Computed values

| compound | theory | log10 of the forward rate constant in s⁻¹ (200 °C, per site at unit coverages) | log10 of the forward rate constant in s⁻¹ (300 °C, per site at unit coverages) | log10 of the forward rate constant in s⁻¹ (400 °C, per site at unit coverages) | log10 of the backward rate constant in s⁻¹ (300 °C, per site at unit coverages) |
|---|---|---|---|---|---|
| surface reaction CCHCHO* + O* ⟶ CCHCO* + OH* on the Ir(111) slab | harmonic transition-state theory on RPBE//rev-vdW-DF2 | -2.5 | 0.5 | 2.5 | 0.0 |